DFT results

one Al atom on defective free-standing monolayer 1H-MoS₂ (a single V_S in the upper face) under 2% biaxial tension was studied in r²SCAN+rVV10 (remark: this method missed its lab check), where its binding energy at the most stable site, relative to the free atom (positive = bound) equals 3.19 eV, its E_TS (through-sheet penetration, free atom = 0) equals -0.04 eV, its E_f at the lowest-energy site (μ_Al = bulk Al) equals 0.55 eV, its formation energy of the pass-through transition state, referenced to bulk Al equals 3.69 eV, its energy at the global minimum site vs. adatom on the pristine sheet equals -1.30 eV and its energy relative to an adatom on the pristine sheet at the transition state for passing through equals 1.85 eV. Within RPBE//rev-vdW-DF2, the reaction Mo((CH3)3CN)2(N(CH3)2)2(NH3)* → Mo((CH3)3CN)2(N(CH3)2)2* + NH3* on Mo/N-terminated β-Mo2N(001) (remark: this method puts whole depositions too far uphill; the program warned about an electronic state) is found to have a reaction energy with each species adsorbed separately of -1.16 eV. An In atom (bonded to 6 O; 3.78 Å from the defect) at interstitial H (charge +1; as a hydroxyl; nearest metals Zn at 2.5 Å, In at 2.6 Å, Ga at 2.6 Å, In at 2.7 Å and In at 3.0 Å) in amorphous oxide with a metal composition of In:Ga:Zn = 4:1:1 was studied in HSE06 on r²SCAN geometries (remark: such values missed their lab check, which had only other elements; a learned potential made the glass), where its QCC C_Q for In-115 equals -272 MHz. Within r²SCAN-D4//ωB97X-D3(BJ), the gas-phase dissociative ionization e⁻ + SnH2(NHMe2) → SnH(NHMe2)⁺ + H + 2 e⁻ (remark: not checked against measurements) is found to have a reaction threshold energy from thermochemistry at 0 K of 8.74 eV. Within r²SCAN, polar orthorhombic (Pca21) Hf₀.₅Zr₀.₅O₂ with Ga on 3.12% of the cation sites and F on 1.56% of the anion sites (0 GPa, one Zr₁₆Hf₁₅GaO₆₃F quasirandom supercell, spatially uniform +P to −P switching, tetragonal pathway) (remark: not checked against measurements) is found to have a polarization switching barrier of 57.7 meV per formula unit, a ΔE(reversed − initial), same dopant site occupancy of 10.8 meV per formula unit and a P_sp (half the switching charge along c) of 48.4 μC/cm2. H migration by the interstitial mechanism in OsAl in Pm-3m was studied in r²SCAN (remark: not checked against measurements), where its migration energy for three-dimensional diffusion excluding zero-point energy equals 0.24 eV and its migration energy for three-dimensional diffusion including zero-point energy equals 0.19 eV. Within binary-encounter-Bethe (BEB) theory on Hartree-Fock orbitals with an ωB97M-V threshold, gaseous InMe(NMe2)2 (name: bis(dimethylamido)(methyl)indium) (remark: not checked against measurements) is found to have a Maxwellian-averaged ionization rate coefficient at an electron temperature of 2 eV of 9.1e-16 m³/s, a Maxwellian-averaged ionization rate coefficient at an electron temperature of 3 eV of 5.6e-15 m³/s, a Maxwellian-averaged ionization rate coefficient at an electron temperature of 5 eV of 3.2e-14 m³/s and a Maxwellian-averaged ionization rate coefficient at an electron temperature of 10 eV of 1.6e-13 m³/s. An Al atom (in C2H6AlO; bonded to O and C, and to 2 O of the surface) of the adsorbed product of the step O-AlEt2* + H2O → O-AlEt(OH)* + C2H6 (earlier: AlEt3 monomer binds at O-H and loses Et as C2H6) on α-cristobalite SiO2(101) with 4.9 single silanols per nm² (coverage 0.61 per nm²) was studied in PBEsol ΔSCF on r²SCAN+rVV10 geometries (remark: not checked against measurements; the product may have lower forms), where its Al 2p3/2 binding energy shift with respect to Al bound to 3 C in gas-phase triethylaluminum equals 0.51 eV. An H atom (of a hydroxyl; nearest O at 0.990 and 1.81 Å; its O has Ga at 1.94 Å (which has 4 O), Zn at 2.07 Å (4 O), Zn at 2.44 Å (5 O)) at interstitial H (charge -1; as a hydroxyl; nearest metals Ga at 2.4 Å, Ga at 2.5 Å, Zn at 2.5 Å, Zn at 3.2 Å and In at 3.4 Å) in a-InGaZnO₄ at a low density of 4.75 g/cm³ was studied in HSE06 on r²SCAN geometries (remark: such values missed their lab check, which had only other elements; a learned potential made the glass; metals trap two of the electrons, and in HSE06 such forms are almost never as stable as charge +1; includes a lasting rearrangement of the glass), where its ²H NMR quadrupolar coupling parameter C_Q equals 0.224 MHz and its electric field gradient asymmetry parameter equals 0.04. Within r²SCAN on r²SCAN+rVV10 geometries, a Ga atom (in C2H6Ga; bonded to 2 C, and to F of the surface) of reacted GaMe3 (split into C2H6Ga (on F) and CH3 (on Al)) on amorphous Al₂O₃ with 7.2 F atoms/nm² (coverage 0.90 × 10¹⁴ cm⁻²) (remark: one small patch, and a learned potential made the glass; the surface is metastable, as it has a lower form; other products may be lower) is found to have a Ga Bader charge (ground state) of 1.40 e, a Ga Bader charge (core-hole state, incl. hole charge) of 1.70 e and a Bader electrons gained by the adsorbate upon core-hole creation (overestimates the charge transfer) of 0.14. the reaction MoO2Cl2* + Si* → MoO2Cl* + SiCl* on Si-terminated tetragonal MoSi2(112) precovered with 16.9 Si per nm² (lateral cell area: 1.24 nm²) was studied in rev-vdW-DF2 (remark: the layer has a lower arrangement that the search missed; the surface itself rearranges; the layer rearranges into a lower form than its reference; the barrier may be too low, as DFT didn't follow the whole path; DFT didn't follow the whole path), where its Mo-Cl bond length in the transition state (breaking bond) equals 2.40 Å, its forming Cl-Si bond distance at the TS equals 3.62 Å, its ν_imag of the transition state (magnitude, slab frozen) equals 47 cm-1, its q_Bader(ads) at the TS equals -2.81 e and its ΔE_ZPE‡ for the forward reaction equals -0.01 eV. Substitutional phosphorus on the oxygen site in B1 MgO (q = -1, without phonon-carrier scattering) was studied in r²SCAN + T-matrix and Boltzmann transport (remark: this method missed its lab check on dopants that give free carriers; the defect's scattering is probably a little low), where its phononic thermal conductivity at 300 K with 1 × 10¹⁷ defects per cubic centimeter equals 53.7 W/m·K, its lattice thermal conductivity at 300 K for a defect concentration of 1 × 10¹⁸ cm⁻³ equals 53.5 W/m·K, its κ_L at 300 K with 1 × 10¹⁹ defects/cm³ equals 50.9 W/m·K, its κ_latt(300 K) at a defect concentration of 1×10²⁰ cm⁻³ equals 38.3 W/m·K and its k_L (300 K, defect conc. 1e21 cm⁻³) equals 20.2 W/m·K. Within r²SCAN ΔSCF on r²SCAN+rVV10 geometries, a Cl atom (bonded to Si, and to Si of the surface) of intact adsorbed Si2Cl6 on Si(100)-p(2×2) (clean, buckled dimers) (coverage 0.85 × 10¹⁴ cm⁻²) (remark: not checked against measurements; at best metastable, as a reacted form is lower) is found to have a Cl 2p3/2 binding energy shift relative to Cl bonded to Si in gas-phase Si₂Cl₆ of -1.38 eV, a ΔBE_initial(Cl 2p3/2) vs. Cl bonded to Si in Si₂Cl₆(g) of 0.93 eV and a screening term in ΔE_B(Cl 2p3/2) relative to Si-bound Cl in Si₂Cl₆(g) of -2.31 eV. phosphorus atom replacing sulfur in a free-standing 1T-PtS₂ monolayer was studied in HSE06 (remark: such values missed their lab check), where its charge-state transition level (+1/0) referenced to the VBM equals 0.26 eV, its donor ionization energy (+1/0) equals 2.43 eV, its (+1/0) transition level referenced to vacuum equals -6.76 eV, its acceptor ionization energy (0/-1) equals 1.50 eV, its charge-state transition level (0/-1) under the CBM equals 1.19 eV and its (0/-1) transition level referenced to vacuum equals -5.52 eV. Re₂C in #194 was studied in RPBE + Boltzmann transport (remark: the same calculation in r2SCAN missed its lab check), where its phonon-limited electrical resistivity along a at 673 K equals 30.7 μΩ·cm, its electron-phonon resistivity at 673 K along [001] equals 12.7 μΩ·cm and its direction-averaged phonon-limited resistivity at 673 K equals 20.8 μΩ·cm. the product complex of the gas-phase ligand exchange Nb(N(CH3)2)5 + AlH3 → NbH(N(CH3)2)4 + AlH2(N(CH3)2) (spin singlet) was studied in ωB97X-D3(BJ), where its ΔS with respect to the free reactants at 298 K and 1 bar equals -176.2 J/(mol K), its length of the additional N-Al bond between the two reactants equals 1.94 Å, its N-Al MBO (additional reactant–reactant bond) equals 0.62 and its net Hirshfeld charge on the first reactant moiety equals 0.19 e. Within RPBE ΔSCF on r²SCAN+rVV10 geometries, a surface Mo atom (bonded to 10 Mo, and to C of the adsorbate; level with the adsorbate-free surface's top heavy atom; one of 4 alike) beside the adsorbed product of the step AlMe2* → AlMe* + Me* (earlier: AlMe3 monomer dissociates at its bond to Me) on Mo(110) (clean surface) (coverage 0.89 × 10¹⁴ cm⁻²) (remark: its lab check passed, but had no case like this; the product may have lower forms) is found to have a Mo 3d5/2 core-level binding energy (CLBE, Fermi-level reference, aligned to one measured peak) of 227.74 eV and a Mo 3d5/2 chemical shift referenced to the substrate's own Mo 3d5/2 line of -0.15 eV. the gas-phase ligand exchange Ni(CH2CHCH2)Cp + Al(CH3)3 → Ni(CH3)Cp + Al(CH2CHCH2)(CH3)2 was studied in ωB97M-V//ωB97X-D3(BJ) (remark: not checked against measurements; spin-contaminated), where its TS enthalpy at 298 K relative to separated reactants (singlet pathway, step 1 of 2) equals 39.4 kJ mol⁻¹. the gas-phase EI fragmentation AsH₂(SH) + e⁻ → [AsH(SH)]⁺ + H + 2e⁻ was studied in CCSD(T)//ωB97X-D3(BJ) (remark: not checked against measurements), where its reaction threshold energy from thermochemistry at 0 K equals 10.90 eV. Within HSE06, O interstitial near the amorphous HfO₂/amorphous SiO₂ interface (amorphous HfO₂ layer, 0.3 Å away from interface 2, bonded to 2 oxygen when the charge is +2, and to 1 hafnium and 1 silicon when it is -2, Fermi level at the top of the valence band of amorphous HfO₂, with respect to O₂ molecules) (remark: one site in one model; not converged with the cell's size; not checked against measurements) is found to have a defect formation energy in charge state +2 of 0.11 eV. Within harmonic transition-state theory on r²SCAN+rVV10//rev-vdW-DF2, Al(C₂H₅)₂(ads) + Ti(CH₃)Cl₃(ads) → Al(C₂H₅)₂Cl(ads) + Ti(CH₃)Cl₂(ads) on Al-terminated γ-TiAl(110) (remark: the same calculation in rev-vdW-DF2 missed its lab check on barriers; the energy of spin polarization is rev-vdW-DF2's; the slab's lower magnetic state isn't used; a reactant or product has no intact minimum) is found to have a log10 of the reverse rate constant in s⁻¹ at 300 °C, per site at unit coverages of 9.4. Within rev-vdW-DF2, Al(CH₃)₂(a) + WCl₅(a) → Al(CH₃)₂Cl(a) + WCl₄(a) on a W(110) surface (remark: this method missed its lab check; close to its periodic image, so may depend on the cell's size; only an estimate, as no saddle converged; further bonds break past the saddle) is found to have an activation energy relative to the separately adsorbed reactants of 0.13 eV. A surface Zn atom (bonded to 3 O, and to N of the adsorbate; 0.1 Å above the adsorbate-free surface's top heavy atom; one of 3 alike) beside the adsorbed product of the step Hf(NMe2)3* → Hf(NMe2)2* + NMe2* (earlier: Hf(NMe2)4 dissociates at its bond to NMe2) on ZnO(10-10) (wurtzite, clean surface) (coverage 0.75 × 10¹⁴ cm⁻²) was studied in r²SCAN on r²SCAN+rVV10 geometries (remark: the product may have lower forms), where its Zn Bader charge (ground state) equals 1.24 e, its Zn Bader charge (core-hole state, incl. hole charge) equals 1.80 e and its full span of initial-state Zn 2p3/2 XPS shifts within the set of like atoms (highest − lowest) equals 0.12 eV. Mo substituting for one Ni atom at a depth of 4.2 Å in Al/Ni-terminated NiAl(110) was studied in BEEF-vdW on rescaled rev-vdW-DF2 geometries (remark: the same calculation in rev-vdW-DF2 missed its lab check on pure metals), where its E_sub (Mo from Mo(s), Ni to FM Ni(s)) equals 1.66 eV. monoclinic Hf₀.₅Zr₀.₅O₂ (P21/c) alloyed with Y and Nb at 12.5% and 12.5% of the metal sites, respectively (zero pressure, one Hf₁₂Zr₁₂Y₄Nb₄O₆₄ SQS) was studied in LDA (remark: not checked against measurements), where its shortest pseudocubic lattice parameter equals 5.078 Å, its intermediate edge length of the pseudocubic cell equals 5.182 Å and its pseudocubic long-axis length equals 5.229 Å. Within r²SCAN, S on O's site next to interstitial H in monoclinic HfO2 in P21/c (charge +1, at a 3-fold site of O, C1 symmetry, local vibrational mode: the highest of 2, mainly a stretch of O-H) is found to have a harm. freq. of 3557 cm-1, a harmonic frequency with the defect's H replaced by D of 2585 cm-1 and an ω_harm (¹⁶O→¹⁸O, one O at 0.97 Å from defect H) of 3546 cm-1. Within RPBE//r²SCAN+rVV10, the ligand transfer F* + BCl3 → Cl* + BFCl2, which hands Cl to a top Al atom (originally bonded to 6 F; already with 2 Cl in place of as many F) on sixfold-coordinated site on the α-AlF₃ (01-12) surface (A = 1.92 nm² per surface cell) (remark: not checked against measurements; a state may be metastable) is found to have a reaction energy ΔE = E(separated products) − E(separated reactants), lowest-energy surface structure found of 0.51 eV. Within HSE06 (partly with r²SCAN force constants) + T-matrix and Boltzmann transport, substitutional silicon on the gallium site in zinc blende GaP in #216 (q = +1, without phonon-carrier scattering) (remark: the same calculation in r2SCAN missed its lab check on dopants that give free carriers; the defect's scattering is probably a little low) is found to have a critical defect concentration for a 10% drop in κ_L at 300 K of 2e+19 cm⁻³ and a critical defect concentration for a 50% drop in κ_L at 300 K of 2.6e+20 cm⁻³. the reaction RuO(dmbd)* → RuO* + dmbd* on Ru(10-15) (dmbd: 2,3-dimethylbutadiene) was studied in r²SCAN+rVV10//rev-vdW-DF2 (remark: the same calculation in rev-vdW-DF2 missed its lab check), where its forward activation barrier from the adsorbed reactant equals 0.29 eV. Within CCSD(T)//ωB97X-D3(BJ), the gas-phase dissociation InCp → In + Cp (remark: not checked against measurements) is found to have a bond dissociation energy (BDE) at 0 K of 3.24 eV. Within HSE06, the zinc interstitial in 3C-SiC (ground-state configuration along the migration path) (remark: not checked against measurements) is found to have a one third of the trace of the isotropic elastic dipole tensor, Tr(P)/3, in the +2 charge state with the Fermi energy at the valence-band edge (positive if the defect expands the lattice) of 17.7 eV. Interstitial H next to interstitial N in wurtzite AlN in P63mc (charge -1, spin 1/2, about Cs symmetry, nucleus: N with 4 Al at 1.82 to 2.00 Å, 2.34 Å from the atom with the most spin) was studied in HSE06 (remark: this charge is never the stable one), where its p-projected spin magnetization within the atom's PAW sphere equals 0.076 electrons.